Computed values

Zr2Ti2Hg [Cmmm] by PBEsol (remark: without LO-TO splitting) → highest Γ-point phonon frequency 234 1/cm
YIrFeB2 [I-4m2, tetragonal] by HSE06 (remark: without LO-TO splitting) → highest Γ-point phonon frequency 718 1/cm